rutile GeO2 in P42/mnm by HSE06's form -> Koopmans-compliant exact-exchange mixing parameter α 33.5 %, level of the hole's orbital when empty less that when filled, in HSE06 -0.79 eV